Simulation summary

LaCrUO₆ (lanthanum chromium uranium oxide) in No. 163 was studied in HSE, where its computed energy gap equals 3.2 eV.